RPBE on rescaled r²SCAN geometries gives a free-standing 1.05 nm diameter [010] nanowire of Ni2Si [Pnma] (30 atoms per repeat, as Ni20Si10) (remark: functionals differ widely on its moments; its moments gain little, and may vanish with more k-points) a density of states at the Fermi level of 0.719 states/(eV atom).